DFT results

crystal & symmetry & functional & refractive index in r2SCAN & birefringence in r2SCAN \\
\hline
ZnCdP$_{4}$ & P4$_{1}$, #76 & r2SCAN, on the structure from HSEsol, of the electrons alone, at long wavelengths & 3.002 & 0.110 \\
Sb$_{2}$OSe$_{2}$ & C2/m, #12 & r2SCAN, on the structure from HSE06+D3, of the electrons alone, at long wavelengths & 3.384 & 0.590 \\